Computed values

Meep, on r2SCAN gives tetragonal Fe2B (space group I4/mcm) a wire-grid PER at 365 nm of 31.1 dB and a WGP transmittance at 365 nm of 67 %.
Meep, on r2SCAN gives L21 AlCo2Fe a wire-grid PER at 365 nm of 28.0 dB and a WGP transmittance at 365 nm of 69 %.
Meep, on r2SCAN+rVV10 gives SSe2Zr2 (space group C2/m) a wire-grid PER at 365 nm of 10.8 dB and a WGP transmittance at 365 nm of 74 %.
Meep, on r2SCAN gives Fe6CoSi (space group P4/mmm) a wire-grid PER at 365 nm of 30.2 dB and a WGP transmittance at 365 nm of 67 %.
Meep, on r2SCAN+U with the gap of HSE06 predicts that K2V3O8 (space group P4bm) has a wire-grid PER at 365 nm of 2.8 dB and a WGP transmittance at 365 nm of 85 %.
Meep, on r2SCAN predicts that TaZnAl (space group Amm2) has a wire-grid PER at 365 nm of 31.6 dB and a WGP transmittance at 365 nm of 65 %.
Meep, on r2SCAN predicts that CsBa2Bi2O7 (space group I4/mmm) has a wire-grid PER at 365 nm of 5.2 dB and a WGP transmittance at 365 nm of 79 %.
Meep, on r2SCAN predicts that As2CrZr (space group P-3m1) has a wire-grid PER at 365 nm of 25.6 dB and a WGP transmittance at 365 nm of 66 %.